crystal & space group & method & density of states within about 0.4 eV of the Fermi level [states/eV per atom] \\
\hline
Pt5In & C2/m & HSE03 & 0.718 \\